DFT results

ordered AlAs<sub>0.5</sub>Sb<sub>0.5</sub> (space group R3m, #160) (+0.75% (0001) biaxial strain) was studied in HSE06@PBE, where its computed smallest direct gap equals 0.908 eV.